{"compound": "zirconium titanium oxide ZrTiO4", "space_group": "I-4m2", "system": "(100) facet, t_film = 7.8 Å", "method": "GGA-PBE", "conduction band minimum below the vacuum level [eV]": 3.87}
{"compound": "PbSbO2Br", "space_group": "I4mm", "system": "(100) facet, t_film = 3.9 Å", "method": "GGA-PBE", "conduction band minimum below the vacuum level [eV]": 3.08}